Simulation summary

harmonic transition-state theory on r2SCAN+rVV10//rev-vdW-DF2 gives the reaction Ir(Me-amd)(CO)2* → Ir(CO)2* + Me-amd* on Ir(111) precovered with 11.2 Al per nm² (1.61 nm² cell, Me-amd: N,N'-dimethylacetamidinate) (remark: the same calculation in rev-vdW-DF2 missed its lab check on clean surfaces' barriers; the surface itself rearranges; an adsorbed state may be short-lived; the search may have missed a lower arrangement of the layer; may be too fast, as any rise to the separated fragments isn't counted) a log10 of the forward rate constant in s⁻¹ at 200 °C of 11.8, a log10 of the forward rate constant in s⁻¹ at 300 °C of 12.0 and a log10 of the forward rate constant in s⁻¹ at 400 °C of 12.2.
harmonic transition-state theory on rev-vdW-DF2 gives the reaction HCOOH* → HCOO* + H* on Mo(321) precovered with 9.0 CO per nm² (1.11 nm² cell) (remark: this method missed its lab check on clean surfaces' barriers; the surface itself rearranges; the layer has a lower arrangement that the search missed; the search may have missed a lower arrangement of the layer) a log10 of the forward rate constant in s⁻¹ at 200 °C of 6.0, a log10 of the forward rate constant in s⁻¹ at 300 °C of 7.2 and a log10 of the forward rate constant in s⁻¹ at 400 °C of 8.1.
harmonic transition-state theory on rev-vdW-DF2 gives the decomposition of surface-bound CH₃CH₂CH₂CH to surface-bound CH₃CH₂CH₂C and hydrogen adatom on Rh(100) (remark: this method missed its lab check on barriers) a log10 of the forward rate constant in s⁻¹ at 200 °C of 13.0, a log10 of the forward rate constant in s⁻¹ at 300 °C of 13.1, a log10 of the forward rate constant in s⁻¹ at 400 °C of 13.1 and a log10 of the reverse rate constant in s⁻¹ at 300 °C, per site at unit coverages of 5.2.
harmonic transition-state theory on rev-vdW-DF2 gives the reaction Ru(CH3)Cp(CO)2* → Ru(CH3)(CO)2* + (Cp)* on Ru(0001) precovered with 1.9 (Cp) per nm² (surface cell area 1.59 nm²) (remark: this method missed its lab check on clean surfaces' barriers; only an estimate, as no saddle converged; may be too fast, as any rise to the separated fragments isn't counted) a log10 of the forward rate constant in s⁻¹ at 200 °C of 7.7, a log10 of the forward rate constant in s⁻¹ at 300 °C of 8.6, a log10 of the forward rate constant in s⁻¹ at 400 °C of 9.3 and a log10 of the probability of reaction per impinging gas molecule at 300 °C, provided the layer does not block it of 0.0.